First-principles data

1. Ti5V8 (R-3m), neutral Ti vacancy (12-fold site), 52-atom cell: DFT (r2SCAN) density of states within about 0.4 eV of the Fermi level 1.599 states/eV per atom
2. Cr3SiZr2 (P6_3/mmc), Va_Zr^0, 36-atom cell: DFT (LDA) density of states within about 0.4 eV of the Fermi level 0.931 states/eV per atom
3. Ta5W3 (P4/mmm), Va_Ta^0 (site 1 of 3), 32-atom cell: r2SCAN+rVV10 density of states within about 0.4 eV of the Fermi level 0.922 states/eV per atom
4. Ag5MgZn2 (I4/mcm), Va_Zn^0, 32-atom cell: hybrid DFT (HSE06) density of states within about 0.4 eV of the Fermi level 0.242 states/eV per atom
5. NiAs-type CuSn, Ni_Sn, 1 in 16: hybrid DFT (HSE06) density of states within about 0.4 eV of the Fermi level 0.297 states/eV per atom
6. SrMg6Sn2 (P4/mmm), neutral Sr vacancy, 36-atom cell: hybrid DFT (HSE06) density of states within about 0.4 eV of the Fermi level 0.289 states/eV per atom
7. L12 AlNi3, Fe_Al, 25% Fe: DFT (PBEsol) density of states within about 0.4 eV of the Fermi level 0.872 states/eV per atom, spin polarisation near the Fermi level -27.39 %, net spin moment of the cell 6.952 μB, largest spin moment on one atom 2.837 μB
8. Ge3SiSn3 (Cm), Va_Sn^0 (site 4 of 6), 42-atom cell: hybrid DFT (HSE06) (remark: doubtful) density of states within about 0.4 eV of the Fermi level 0.126 states/eV per atom
9. CoPdSb2 (P-3m1): DFT (LDA) density of states within about 0.4 eV of the Fermi level 0.651 states/eV per atom
10. InPb3Zr5 (P6_3/mcm), Sc_Zr (7-fold site), 1 in 20: TM density of states within about 0.4 eV of the Fermi level 0.720 states/eV per atom
11. C4Hf8N (R-3m): optB88-vdW density of states within about 0.4 eV of the Fermi level 0.363 states/eV per atom
12. MoS3SeTa (R3m), Va_Se^0, 24-atom cell: rVV10 (remark: doubtful: the cells may differ in a second way, such as a distortion that only some of them made, so their differences needn't come from the stated change) density of states within about 0.4 eV of the Fermi level 0.502 states/eV per atom
13. ScCuGe (P31m), Sn substituting for Ge (next to 3 Cu and 6 Sc), 1 in 9: rMS-RPBEl density of states within about 0.4 eV of the Fermi level 0.221 states/eV per atom
14. AgCuFe2O4 (P-6m2): DFT (PBEsol) (remark: doubtful: it relaxed to a cell whose proportions differ from the given one's by over 8%) density of states within about 0.4 eV of the Fermi level 0.645 states/eV per atom, spin polarisation near the Fermi level -83.30 %, largest spin moment on one atom 0.980 μB
15. Au3La2RhZn4 (P-4m2): DFT (PBEsol) density of states within about 0.4 eV of the Fermi level 0.596 states/eV per atom
16. TiAlTa2C4 (P2/m), neutral Ta-on-Ti antisite, 32-atom cell: DFT (PBEsol) density of states within about 0.4 eV of the Fermi level 0.249 states/eV per atom
17. B2Ba2Pt7Sr (C2/m), B_i^0, 36-atom cell: DFT (r2SCAN) density of states within about 0.4 eV of the Fermi level 0.272 states/eV per atom
18. CsCl-type CoSi (Pm-3m), Ti_Co, 12.5% Ti: r2SCAN+rVV10 (remark: doubtful) density of states within about 0.4 eV of the Fermi level 0.446 states/eV per atom, spin polarisation near the Fermi level -8.52 %, net spin moment of the cell 3.635 μB, largest spin moment on one atom 0.942 μB
19. BaFe2O6Sr (P4/mmm), Va_Sr^0, 40-atom cell: DFT (PBEsol) density of states within about 0.4 eV of the Fermi level 0.345 states/eV per atom, spin polarisation near the Fermi level -18.76 %, largest spin moment on one atom 2.710 μB
20. MoS3SeV (P3m1), W_V (next to 6 S), 1 in 6: SCAN+rVV10 density of states within about 0.4 eV of the Fermi level 0.155 states/eV per atom, spin polarisation near the Fermi level -37.25 %, largest spin moment on one atom 1.075 μB
21. As2Rh2Sr (P2_1/c): HSE12s density of states within about 0.4 eV of the Fermi level 0.283 states/eV per atom
22. D022 NbAl3 (I4/mmm), Au substituting for Nb, 1 in 9: DFT (LDA) density of states within about 0.4 eV of the Fermi level 0.223 states/eV per atom
23. Al2La3Mg (P-3m1): HISS density of states within about 0.4 eV of the Fermi level 0.517 states/eV per atom
24. PPd3Pt (C2/m): DFT (r2SCAN) density of states within about 0.4 eV of the Fermi level 0.452 states/eV per atom
25. C2N3Ta4W (P3m1): HSEsol density of states within about 0.4 eV of the Fermi level 0.223 states/eV per atom
26. Al9MoPtW (P312), Va_Al^0 (site 2 of 4), 36-atom cell: optPBE-vdW density of states within about 0.4 eV of the Fermi level 0.483 states/eV per atom
27. AlHfNZr2 (Cmcm): hybrid DFT (HSE06) density of states within about 0.4 eV of the Fermi level 0.394 states/eV per atom, energy of mixing from Hf3AlN and Zr3AlN in the Cmcm structure 0.205 meV/atom
28. Zr5Pb3Te (P63/mcm), Ta substituting for Zr (8-fold site), 1 in 20: r2SCAN+SOC density of states within about 0.4 eV of the Fermi level 0.488 states/eV per atom
29. NbS6Se4Sn4 (P3m1), Bi_Se (site 3 of 4), 1 in 12: BEEF-vdW (remark: doubtful: the cells may differ in a second way, such as a distortion that only some of them made, so their differences needn't come from the stated change) density of states within about 0.4 eV of the Fermi level 0.207 states/eV per atom
30. Nb5Ru3 (P4/mmm), Va_Nb^0 (site 3 of 3), 32-atom cell: HISS density of states within about 0.4 eV of the Fermi level 0.572 states/eV per atom
31. beta1-AlCu3, Ge_Al, 1 in 8: rev-vdW-DF2 density of states within about 0.4 eV of the Fermi level 0.272 states/eV per atom
32. famatinite-type AsCu3Se4, Mo_As, 1 in 4: rev-vdW-DF2 density of states within about 0.4 eV of the Fermi level 0.459 states/eV per atom